Simulation summary

carbon (C) (space group Fd3̄m, #227), F at a substitutional site (F_C), charge 0, spin 3/2, about C3v symmetry, nucleus: C with 4 C at 1.54 to 1.55 Å, 2.53 Å from the atom with the most spin, mean of 3 alike by HSE (remark: a state with opposed spins is lower; not HSE06's ground state) => principal ¹³C hyperfine coupling constant of smallest magnitude 4.13 MHz, principal ¹³C hyperfine coupling constant of intermediate magnitude 5.23 MHz, largest-magnitude principal value of the ¹³C hyperfine tensor 5.49 MHz, core polarisation term of the ¹³C isotropic HFCC -0.72 MHz
P21/c ZrO₂ with 12.5% of the cations replaced by Ce, relaxed lattice parameters and positions (zero stress), one Zr₂₈Ce₄O₆₄ SQS, no configurational averaging by r2SCAN+rVV10 => effective coordination number of cerium 6.6, average bond length of Ce 2.257 Å, effective coordination number of zirconium 6.7, average bond length of Zr 2.145 Å, effective coordination number of oxygen 3.4, average bond length of O 2.158 Å
CoCl₂(101̄4) surface, reaction Co(OCH3)* + Cl* + CH3OH(g) → Co(OCH3)2* + HCl(g) at a top Co atom (originally bonded to 5 Cl), lateral cell area of 1.49 nm² by ωB97M-V//r2SCAN+rVV10 (remark: not checked against measurements; its electronic state is in doubt) => reaction energy of the ligand's uptake 0.42 eV
CsCl-type IrAl(110) under a thin melt-quenched SiO2 layer deposited with about 4 extra O atoms per nm², layer areal density 41 atoms/nm², average of 2 samples, 101 Å² in-plane cell by LAK + Boltzmann transport (remark: the same calculation in r2SCAN missed its lab check on pure metals; a learned potential made the layer; a wider cell would probably scatter more) => fraction of drift momentum lost in surface scattering, 1 - p (0 if specular) 0.483, surface-scattering contribution to the resistivity–thickness product per surface, thick-film limit, averaged over current directions 23.58 μΩ cm nm, one surface's contribution to (ρ − ρ0)d in a thick film with current along [001] 15.75 μΩ cm nm, one surface's contribution to (ρ − ρ0)d in a thick film with current along [11̄0] 31.67 μΩ cm nm